Computed values

r²SCAN run on La2In2Sn in C2/m finished: absorptive part of the interband relative permittivity at 0.5 eV = 45, absorptive part of the interband relative permittivity at 0.75 eV = 40, absorptive part of the interband relative permittivity at 1 eV = 33, absorptive part of the interband relative permittivity at 1.25 eV = 31, absorptive part of the interband relative permittivity at 1.5 eV = 23, absorptive part of the interband relative permittivity at 2 eV = 18
r2SCAN+rVV10 run on BiScS2 in C2/c, #15 finished: absorptive part of the interband relative permittivity at 3 eV = 11, absorptive part of the interband relative permittivity at 5 eV = 6.8